[r2SCAN with HSE06 band edges] Cd2Si2AsP3 (C2, no. 5), Vac_P, site 4c at 0.25 0.24 0.3 (remark: further charges may be stable): number of unpaired spins in charge state +3 = 0.00, number of unpaired spins in charge state +1 = 0.00, number of unpaired spins in charge state 0 = 1, number of unpaired spins in charge state -1 = 0.00
[r2SCAN meta-GGA] A-type dysprosium(III) oxide, (01-11) surface, O-terminated, with Dy beneath: change in distance of the outermost O atoms from the slab midplane on relaxation = 0.00 Å